{"compound": "cubic BaOsO3", "space_group": "Pm-3m", "method": "hybrid DFT (HSE06)", "remark": "without LO-TO splitting", "highest Γ-point phonon frequency [cm^-1]": 579}